Simulation summary

Al₂O₇RaSb₂ in R32 | DFT-r2SCAN | ⟨q_Bader⟩(Ra) 1.74 e | ⟨q_Bader⟩(Al) 2.56 e | ⟨q_Bader⟩(Sb) 1.86 e | ⟨q_Bader⟩(O) -1.51 e
NaO₅PTi in P2₁/c | DFT-r2SCAN | ⟨q_Bader⟩(Na) 0.90 e | ⟨q_Bader⟩(Ti) 2.39 e | ⟨q_Bader⟩(P) 3.88 e | ⟨q_Bader⟩(O) -1.43 e
Ni₅Ru in Cmmm | DFT-r2SCAN | ⟨q_Bader⟩(Ni) 0.01 e | ⟨q_Bader⟩(Ru) -0.05 e
C₁₁H₁₂Cl₂N₆O in P1̄ | r2SCAN+rVV10 | ⟨q_Bader⟩(C) 0.47 e | ⟨q_Bader⟩(H) 0.27 e | ⟨q_Bader⟩(O) -1.28 e | ⟨q_Bader⟩(N) -1.12 e | ⟨q_Bader⟩(Cl) -0.22 e
cryolite-type trisodium hexafluoromanganate | r2SCAN+U | ⟨q_Bader⟩(Na) 0.91 e | ⟨q_Bader⟩(Mn) 2.04 e | ⟨q_Bader⟩(F) -0.79 e
Ga₂Se₃TeZn in P1 | r2SCAN+rVV10 | ⟨q_Bader⟩(Zn) 0.75 e | ⟨q_Bader⟩(Ga) 0.97 e | ⟨q_Bader⟩(Te) -0.46 e | ⟨q_Bader⟩(Se) -0.75 e
Co₂₈In₃La₁₈ in I4/mmm | DFT-r2SCAN | ⟨q_Bader⟩(La) 1.13 e | ⟨q_Bader⟩(Co) -0.59 e | ⟨q_Bader⟩(In) -1.27 e
Zr3Pd2Zn7 in R-3m | DFT-r2SCAN | ⟨q_Bader⟩(Zr) 1.29 e | ⟨q_Bader⟩(Pd) -0.87 e | ⟨q_Bader⟩(Zn) -0.30 e
Ca₂P₂Zn in Cmc2₁ | DFT-r2SCAN | ⟨q_Bader⟩(Ca) 1.43 e | ⟨q_Bader⟩(Zn) 0.44 e | ⟨q_Bader⟩(P) -1.65 e
LuO₂Rb in R3̄m | DFT-r2SCAN | ⟨q_Bader⟩(Rb) 0.81 e | ⟨q_Bader⟩(Lu) 2.14 e | ⟨q_Bader⟩(O) -1.48 e
C₂₂H₃₆CoN₆O₁₂ in P1̄ | r2SCAN+rVV10 | ⟨q_Bader⟩(N) -1.33 e | ⟨q_Bader⟩(H) 0.17 e | ⟨q_Bader⟩(Co) 1.42 e | ⟨q_Bader⟩(C) 0.70 e | ⟨q_Bader⟩(O) -1.25 e
monazite-(Nd) (neodymium orthophosphate) | DFT-r2SCAN | ⟨q_Bader⟩(Nd) 2.36 e | ⟨q_Bader⟩(P) 3.88 e | ⟨q_Bader⟩(O) -1.56 e